Computed values

- low-density non-crystalline InGaZnO₄ (mass density 5.24 g/cm³), In atom (neighbours O at 2.02, 2.11, 2.13, 2.15 and 2.18 Å; nearest metal In at 3.10 Å; 4.56 Å from the defect) at interstitial H (charge 0; as H on metal; nearest metals Zn at 1.7 Å, Zn at 2.3 Å, Zn at 2.9 Å, Ga at 3.1 Å and In at 3.4 Å): LAK on r2SCAN geometries (remark: a learned potential made the glass; the isotropic part lacks core polarization; this form is never the stable one in HSE06) isotropic hyperfine parameter a for In-115 13.9 MHz, ¹¹⁵In A-tensor principal value (smallest by absolute value) 8.8 MHz, ¹¹⁵In HFCC (intermediate-magnitude principal component) 9.8 MHz, largest-magnitude principal value of the ¹¹⁵In hyperfine tensor 23.3 MHz
- amorphous InGaZnO_x (In/Ga/Zn molar ratio 3/1/2), In atom (neighbours O at 2.08, 2.12, 2.15, 2.16 and 2.24 Å; nearest metal Zn at 3.17 Å; 2.75 Å from the defect) at interstitial H (charge 0; as H on metal; nearest metals Zn at 1.8 Å, In at 2.3 Å, In at 2.8 Å, Zn at 3.0 Å and Ga at 3.1 Å): LAK on r2SCAN geometries (remark: a learned potential made the glass; the structure isn't a minimum in HSE06; the isotropic part lacks core polarization; this form is never the stable one in HSE06) isotropic hyperfine parameter a for In-115 -73.6 MHz, ¹¹⁵In A-tensor principal value (smallest by absolute value) -71.6 MHz, ¹¹⁵In HFCC (intermediate-magnitude principal component) -72.4 MHz, largest-magnitude principal value of the ¹¹⁵In hyperfine tensor -76.8 MHz
- amorphous indium gallium oxide with an atomic In:Ga ratio of 1:2, In atom (neighbours O at 2.07, 2.09, 2.11, 2.18 and 2.44 Å; nearest metal Ga at 3.12 Å; 2.35 Å from the defect) at an O vacancy (charge +1; the missing O was bonded to 2 In and 1 Ga; nearest metals Ga at 1.7 Å, In at 2.0 Å, In at 2.3 Å, Ga at 3.4 Å and Ga at 3.4 Å): DFT-r2SCAN (remark: not checked against measurements; a learned potential made the glass; this method's Ga and In couplings were 30 to 70% too small in two measured radicals; the isotropic part lacks core polarization; this form is never the stable one in HSE06) isotropic hyperfine parameter a for In-115 96.0 MHz, ¹¹⁵In A-tensor principal value (smallest by absolute value) 91.0 MHz, ¹¹⁵In HFCC (intermediate-magnitude principal component) 93.0 MHz, largest-magnitude principal value of the ¹¹⁵In hyperfine tensor 103 MHz
- amorphous In-Zn oxide (In:Zn = 1:2), In atom (neighbours O at 2.08, 2.10, 2.11 and 2.17 Å; H at 1.95 Å; nearest metal Zn at 2.98 Å; 1.95 Å from the defect) at an O vacancy holding two H (charge +1; as two H on metals; the missing O was bonded to 2 In and 2 Zn; nearest metals Zn at 1.9 Å, In at 2.1 Å, In at 2.3 Å, Zn at 3.0 Å and Zn at 3.4 Å): HSE06 on r2SCAN geometries (remark: a learned potential made the glass; this method's Ga and In couplings were 30 to 70% too small in two measured radicals; the isotropic part lacks core polarization; this form is never the stable one in HSE06) isotropic hyperfine parameter a for In-115 -36.8 MHz, ¹¹⁵In A-tensor principal value (smallest by absolute value) -32.2 MHz, ¹¹⁵In HFCC (intermediate-magnitude principal component) -39.0 MHz, largest-magnitude principal value of the ¹¹⁵In hyperfine tensor -39.1 MHz
- amorphous In-Zn oxide (In:Zn = 2:1), In atom (neighbours O at 2.08, 2.11, 2.19, 2.20, 2.34 and 2.35 Å; nearest metal In at 3.12 Å; 6.65 Å from the defect) at an O vacancy holding one H (charge 0; as H on metal; the missing O was bonded to 4 In; nearest metals In at 2.0 Å, In at 2.2 Å, In at 2.2 Å, In at 2.7 Å and Zn at 3.6 Å): HSE06 on r2SCAN geometries (remark: not checked against measurements; a learned potential made the glass; it may ionize in a larger cell; this method's Ga and In couplings were 30 to 70% too small in two measured radicals; the isotropic part lacks core polarization; this form is never the stable one in HSE06) isotropic hyperfine parameter a for In-115 91.0 MHz, ¹¹⁵In A-tensor principal value (smallest by absolute value) 89.0 MHz, ¹¹⁵In HFCC (intermediate-magnitude principal component) 89.0 MHz, largest-magnitude principal value of the ¹¹⁵In hyperfine tensor 96.0 MHz
- amorphous InGaZnO_x (In/Ga/Zn molar ratio 3/2/1), In atom (neighbours O at 2.03, 2.07, 2.11 and 2.17 Å; nearest metal Ga at 3.24 Å; 4.17 Å from the defect) at an O vacancy (charge +1; the missing O was bonded to 1 In, 2 Ga and 1 Zn; nearest metals In at 2.0 Å, Ga at 2.0 Å, Zn at 2.5 Å, Ga at 2.5 Å and Ga at 3.5 Å): DFT-r2SCAN (remark: not checked against measurements; a learned potential made the glass; this method's Ga and In couplings were 30 to 70% too small in two measured radicals; the isotropic part lacks core polarization; this form is never the stable one in HSE06) isotropic hyperfine parameter a for In-115 -36.4 MHz, ¹¹⁵In A-tensor principal value (smallest by absolute value) -34.8 MHz, ¹¹⁵In HFCC (intermediate-magnitude principal component) -36.5 MHz, largest-magnitude principal value of the ¹¹⁵In hyperfine tensor -37.8 MHz
- amorphous In-Ga-Zn oxide (In:Ga:Zn = 1:1:2), In atom (neighbours O at 2.11, 2.14, 2.16, 2.21, 2.27 and 2.29 Å; nearest metal Zn at 2.85 Å; 3.87 Å from the defect) at interstitial H (charge 0; as H on metal; nearest metals Zn at 1.7 Å, Zn at 2.3 Å, In at 2.7 Å, Ga at 2.7 Å and Zn at 3.0 Å): HSE06 on r2SCAN geometries (remark: a learned potential made the glass; this method's Ga and In couplings were 30 to 70% too small in two measured radicals; the isotropic part lacks core polarization; this form is never the stable one in HSE06) isotropic hyperfine parameter a for In-115 -23.1 MHz, ¹¹⁵In A-tensor principal value (smallest by absolute value) -21.7 MHz, ¹¹⁵In HFCC (intermediate-magnitude principal component) -23.5 MHz, largest-magnitude principal value of the ¹¹⁵In hyperfine tensor -24.0 MHz
- amorphous indium gallium oxide with an atomic In:Ga ratio of 3:1, In atom (neighbours O at 2.02, 2.03, 2.04 and 2.06 Å; nearest metal Ga at 3.42 Å; 2.32 Å from the defect) at an O vacancy (charge +1; the missing O was bonded to 2 In and 1 Ga; nearest metals Ga at 2.0 Å, In at 2.3 Å, In at 2.4 Å, Ga at 2.9 Å and In at 3.5 Å): DFT-r2SCAN (remark: not checked against measurements; a learned potential made the glass; it may ionize in a larger cell; this method's Ga and In couplings were 30 to 70% too small in two measured radicals; the isotropic part lacks core polarization; this form is never the stable one in HSE06) isotropic hyperfine parameter a for In-115 198 MHz, ¹¹⁵In A-tensor principal value (smallest by absolute value) 191 MHz, ¹¹⁵In HFCC (intermediate-magnitude principal component) 191 MHz, largest-magnitude principal value of the ¹¹⁵In hyperfine tensor 210 MHz